Q: What does ωB97X-D3(BJ) give for the gas-phase abstraction Sc(Me-amd)Cp2 + OH → Sc(CH3NC(CH3)NCH2)Cp2 + H2O (Me-amd: N,N'-dimethylacetamidinate)?
A: The C-H distance (reacting bond in the first reactant) is 1.11 Å, the C-H Mayer bond order (reacting bond in the first reactant) is 0.94, the Hirshfeld charge on the Sc in the first reactant is 0.42 e and the Hirshfeld charge on the C at the reaction site in the first reactant is -0.06 e.

Q: What does ωB97X-D3(BJ) give for the reactant complex of the gas-phase abstraction Ir(EtCp)(CO)2 + O → Ir(cyclo[C(CH2CH2)CHCHCHCH])(CO)2 + OH (total spin 1)?
A: The C-H distance (bond that the reaction breaks) is 1.10 Å, the C-H Mayer bond order (bond that the reaction breaks) is 0.97, the O-H distance (bond that the reaction forms) is 2.57 Å and the O-H Mayer bond order (bond that the reaction forms) is 0.00.

Q: What does ωB97X-D3(BJ) give for the formation of MoH(CH3)Br4 from MoBr4 and CH4 by gas-phase oxidative addition?
A: The C-H distance (broken bond, in the product) is 1.99 Å, the C-H Mayer bond order (broken bond, in the product) is 0.03, the Mo-C distance (new bond in the product) is 2.16 Å, the Mo-C Mayer bond order (new bond in the product) is 1.04, the Mo-H distance (new bond in the product) is 1.61 Å and the Mo-H Mayer bond order (new bond in the product) is 0.83.

Task: estimate the ωB97X-D3(BJ) result for the gas-phase abstraction Cu(hfac)(vtms) + CH3 → Cu(Si(CH2)(CH3)2(CHCH2))(hfac) + CH4 (hfac: hexafluoroacetylacetonate, vtms: vinyltrimethylsilane, SiC5H12).
Answer: C-H distance (reacting bond in the first reactant) 1.10 Å, C-H Mayer bond order (reacting bond in the first reactant) 0.92, Hirshfeld charge on the Cu in the first reactant 0.46 e and Hirshfeld charge on the C at the reaction site in the first reactant -0.23 e

Q: What does ωB97X-D3(BJ) give for gas-phase abstraction from Ta(CH3)3Cl2 by CH3 to form Ta(CH2)(CH3)2Cl2 and CH4?
A: The C-H distance (reacting bond in the first reactant) is 1.10 Å, the C-H Mayer bond order (reacting bond in the first reactant) is 0.93, the Hirshfeld charge on the Ta in the first reactant is 0.68 e and the Hirshfeld charge on the C at the reaction site in the first reactant is -0.27 e.

Q: What does ωB97X-D3(BJ) give for the gas-phase reaction Al(CH3CH(CH3)O)(CH3)2 + O → Al(CH3C(CH3)O)(CH3)2 + OH, an abstraction?
A: The C-H distance (reacting bond in the first reactant) is 1.11 Å, the C-H Mayer bond order (reacting bond in the first reactant) is 0.92, the Hirshfeld charge on the Al in the first reactant is 0.61 e and the Hirshfeld charge on the C at the reaction site in the first reactant is 0.03 e.